Simulation summary

A Si dangling bond (backed by two Si and one Ge, a centre of the Pb family) near the interface of SiO2 layer on Si0.5Ge0.5(001) strained to match silicon in-plane (0.9 Å into the Si0.5Ge0.5 from interface 1, total charge 0, reaction: Si-F + H2O → Si-OH + HF) was studied in HISS (remark: one path at one site in one model; not checked against measurements), where its reverse barrier equals 1.06 eV.
Within r2SCAN+rVV10, the reaction O-H* + SiMe3Cl + NH3 → O-SiMe3* + NH3·HCl (first ligand exchange) on α-cristobalite SiO2(101) with 4.9 single silanols per nm² (1.63 nm² cell) (remark: this method missed its lab check on barriers; a higher saddle may lie on the way; the saddle covers only a later part of the step; the saddle covers only part of the step) is found to have a reverse barrier (from the adsorbed products) of 1.25 eV.
The reaction PH3(g) + Cl* → PH2* + HCl(g) (exchange with a surface group; the two bonds swap partners) at a surface Si atom on Cl-covered Si(001)-2×1 (2.36 nm² cell) was studied in RPBE//r2SCAN+rVV10 (remark: not checked against measurements), where its reverse barrier (largest rise from a minimum to a saddle) equals 0.12 eV.
Within HSE, a threefold-coordinated Ge with a dangling bond, bonded to two Ge and one Si, near the interface of SiO2 on strain-relaxed Si0.25Ge0.75(001) (0.5 Å into the Si0.25Ge0.75 from interface 2, total charge 0, reaction: Ge-H + H2O → Ge-OH + H2) (remark: one path at one site in one model; the products have a lower arrangement; not checked against measurements) is found to have a reverse barrier of 0.95 eV and a reaction energy (final less initial state) of 1.04 eV.